At the r2SCAN+U level, iron(II) carbonate (C2/c, no. 15) shows a density of 3.93 g/cm³ and an energy above competing phases of -100 meV/atom. Measurements on FeCO3 (siderite, R-3c) find a density of 3.85 g/cm³.